Q: What does DFT (PBEsol) give for monoclinic Cl4Cs2O2U (C2/m, monoclinic)?
A: The first-shell ⟨d⟩ at the Cl site is 2.650 Å.

Task: estimate the r²SCAN+rVV10 result for monoclinic BiCl6Cr (C2, monoclinic).
Answer: first-shell ⟨d⟩ at the Cl site 2.362 Å